Computed values

Compound  Space group  Method  Mean ε2 over 800–2500 nm (interband only, no Drude term)
Pd6CuBi  P4/mmm  r²SCAN  52
CsHgTe2  #66  r²SCAN+rVV10  4.5
Ni6CuAl  P4/mmm  r²SCAN  50
Ir3Te2Se6  #148  r²SCAN  5.8
NiRh3Pt4  #139  r²SCAN  72
BaZr2Se4  #63  r²SCAN+rVV10  7.7
Zr6ZnC4  #63  r²SCAN  27
Pd2Ag3Au6  C2/m  r²SCAN  19
EuMn2P2  #164  r²SCAN  6.8
Zr6SnBi  Amm2  r²SCAN  40
TiTaCu2Si4  #99  r²SCAN  26
MgZn2Sb2  #164  r²SCAN  2.8
Ti2CoRh  #123  r²SCAN  29
MnIrO4  I41md  r²SCAN+U  14
LaPdPtSi  P4/nmm  r²SCAN  18
Ba2PdAgSb2  #187  r²SCAN+rVV10  8.8
Y2NS  P63/mmc  r²SCAN  2.1
La2Rh2Pd  #71  r²SCAN  34
Zr5Rh6Zn  #71  r²SCAN  33
HfZrSnC  #186  r²SCAN  21
LaZn3Ga  I4mm  r²SCAN  27
TiCoNi2  #123  r²SCAN  29
GdMnB4  #55  r²SCAN  24
Co4Pt5  #139  r²SCAN  75